formula, space group, system, lab value, theory, remark, effective mass of electrons [mₑ]
C6H4ClNO, #4, "+2% biaxial strain in the (100) plane, other dimensions held", -, rVV10, doubtful, 2.84
Bi2 Ge2 O7, #227, -1.2% uniaxial strain along [001], -, DFT-PBEsol, -, 0.57
HP3-SiS2, -, at 6 GPa, -, MS1, -, 0.43
O7 Si2 Y2, #227, +1% uniaxial strain along [110], -, DFT-PBEsol, doubtful, 1.26
beta-SnSe, #63, +1% uniaxial strain along [001], -, mBJ, -, 0.21
RuO4, C2/c, "-3% biaxial strain in the (100) plane, other dimensions held", -, rev-vdW-DF2, -, 2.35
Al4 Ga1 N1 P4, #44, +2% uniaxial strain along [001], -, DFT-PBEsol, -, 0.18
alpha-CF4, -, at 3 GPa, -, r2SCAN+D3(BJ), -, 0.65
Cu1 O6 V2, #2, +2% uniaxial strain along [001], -, DFT-r2SCAN, doubtful, 3.34
Br3 C1 F3 Ge1, #12, at 1 GPa, -, r2SCAN+rVV10, -, 1.52
Bi2 O9 Si3, #176, -2.4% uniaxial strain along [1-100], -, DFT-PBEsol, -, 0.80
Cl1 Cs2 I3 Zn1, #71, -, -, DFT-PBEsol, -, 0.46
Hg3HfSe2Br6, P21/c, -, -, DFT-r2SCAN, -, 0.48
Ag1 Al1 Ge1 Se4, #82, -, -, mBEEF, -, 0.24
Mg1 N2 W1, #194, +2% biaxial strain in the (0001) plane, -, DFT-PBEsol, doubtful: two programs disagree under PBEsol, 0.43
Al2 As1 Ga4 Sb5, #5, -, -, DFT-PBEsol, -, 0.03
Ba2Lu2Se5, Ima2, -, -, DFT-PBEsol, -, 0.37
chalcopyrite CuAlS2, I-42d, +2.25% shear strain between [100] and [001], "unstrained CuAlS2 (I-42d): electron mass = 0.12 m_e (single crystal, exciton reflectivity analysis)", DFT-r2SCAN, doubtful: the result may have an error that comes from the set-up or the analysis, 0.30
ferroelectric LiTaO3, #161, +2.25% shear strain between [0001] and [11-20], -, DFT-HSE06, -, 0.87
C16H4Cl4N4, #2, -0.5% biaxial strain in the (001) plane, -, rVV10, doubtful, 5.20
Bi1 Br2 Ca3 Cl1, #123, -, -, DFT-r2SCAN, -, 0.42
Al1 Cl6 Sc1, -, freestanding sheet, -, DFT-r2SCAN, doubtful, 2.19
Bi2 Sr3 Te6, #166, -, -, r2SCAN+D3(BJ), -, 0.25
Be6 Hg1 Te7, #119, -, -, DFT-r2SCAN, -, 2.53